First-principles data

crystal, space group, system, theory, result
O₈PbSiZr₂, #119, uniaxially strained by +0.8% along [001], PET-MAD-S 1.6 (machine-learned potential), strain energy per atom 0.819 meV/atom; uniaxial stress (tension positive) 2.645 GPa
BaZnF₄ (barium zinc fluoride), #36, uniaxially strained by +0.5% along [100], CHGNet 0.3.0 (machine-learned potential), strain energy per atom 0.088 meV/atom; uniaxial stress (tension positive) 0.363 GPa
BiCuS₂, #62, uniaxially strained by -1.5% along [100], PET-OMAD-S (machine-learned potential), strain energy per atom 0.781 meV/atom; uniaxial stress (tension positive) -0.854 GPa
Ba₂Bi₂Zn, #72, -3% equibiaxial strain in (010), PBEsol+D3(BJ), strain energy per atom 20.22 meV/atom; average in-plane stress (tensile positive) -3.291 GPa
MoS₂ (molybdenum disulphide), -, "2D sheet, uniaxial strain ε_xx = -1.5%, x ∥ shortest lattice vector", PET-OMAD-S (machine-learned potential), "strain energy per atom 2.378 meV/atom; in-plane uniaxial stress (+ tensile, − compressive) -1.781 N/m"
pyrochlore gadolinium stannate, -, -3% equibiaxial strain in (001), PET-OMat-S (machine-learned potential), strain energy per atom 25.27 meV/atom; average in-plane stress (tensile positive) -10.37 GPa
BiZn, #61, -0.8% equibiaxial strain in (001), SevenNet-l3i5 (machine-learned potential), strain energy per atom 0.402 meV/atom; average in-plane stress (tensile positive) -0.292 GPa
BiGe₂SbTe₅, #160, sheared by +4.5% between the [11-20] and [0001] axes, optB88-vdW, strain energy per atom 1.770 meV/atom; σ_shear 0.299 GPa
GaAlNAs, P3m1, -0.8% biaxial strain in the (0001) plane, PET-MAD-S 1.6 (machine-learned potential), strain energy per atom 1.222 meV/atom; average in-plane stress (tensile positive) -1.532 GPa
CuAu-ordered GaP₀.₅As₀.₅, -, "(001) biaxial strain, ε_∥ = -3%, ε_⊥ = 0", PBE, strain energy per atom 22.28 meV/atom; average in-plane stress (tensile positive) -5.623 GPa
galena (lead(II) sulfide), #225, uniaxially strained by -1.2% along [001], r2SCAN, strain energy per atom 1.842 meV/atom; uniaxial stress (tension positive) -1.858 GPa
InGaP2, P3m1, -3% uniaxial strain along [1-100], GFN1-xTB (tight binding), strain energy per atom 5.693 meV/atom; uniaxial stress (tension positive) -2.536 GPa